Calculated properties

1. Al2GaIn3P3Sb2As in R3, #146: DFT-r2SCAN energy of mixing from In4Al2P3Sb2As and Ga4Al2P3Sb2As in the R3 structure 42.55 meV/atom